Calculated properties

r2SCAN predicts that Mn3Ni (P63/mmc) has a bulk modulus B_0 of 114 GPa. RPBE gives a PdTl2(110) slab (I4/mcm, no. 140) (remark: relaxed again to a volume 8% larger than its try's) an E_ad of H using RPBE of -0.06 eV, an OH adsorption energy using the revised PBE functional of Hammer, Hansen and Nørskov of 0.47 eV and a difference in adsorption energy (H minus OH) calculated with the RPBE functional of -0.53 eV. HSE06 gives CsKGeS3 (C2/m, no. 12) a calculated direct gap E_g^dir of 3.45 eV and a calculated band-gap energy (incl. SOC) of 3.36 eV. HSE06 gives Tl2Mg3Cl8 (C2/m, no. 12) a calculated bandgap energy of 5.12 eV. r2SCAN gives rock-salt LaAs a ρ_calc of 5.96 g/cm3 and an atomization energy per atom of 5.24 eV atom⁻¹. Experimentally, it has a cohesive energy of 1039 kJ/mol, or 5.384 eV per atom (heats of formation). r²SCAN, quasi-harmonic to first order predicts that Mo2NiB2 (Immm) has an average linear CTE at room temperature (r2SCAN) of 5.9 10⁻⁶/K, an average linear thermal expansion coefficient from 300 to 1000 K calculated with r2SCAN of 7.1 10⁻⁶/K, a r2SCAN-calculated mean Grüneisen constant at room temperature of 1.73 and an α_V B_T (300 K, r²SCAN) of 5.49 MPa/K. r2SCAN predicts that Ti2Ta3Mo4 (I4/mmm, no. 139) has a modulus of rigidity of 57 GPa and an E of 156 GPa. r²SCAN+rVV10 gives PbAl2Ge2O8 (P21/c) an atomic volume of 14.1 Å^3/atom.